Simulation summary

Compound; Case; Method; Average DOS within approximately ±0.2 eV of the Fermi level [states/eV per atom]; ⟨vF⟩ [10⁵ m/s]
3R-CaSi2; (0001)-plane biaxial strain: -1.2%; PW91; 0.222; 4.047